Calculated properties

crystal  case  method  shortest centre–ligand Ir–C bond distance [Å]  maximum Ir–C distance (central atom to ligand) [Å]  C-Ir-C2H4 angle [degrees]
gaseous Ir(C2H4)(CO)⁻  singlet, anion of: carbonyl(ethylene)iridium  ωB97X-D3(BJ)  1.817  2.139  134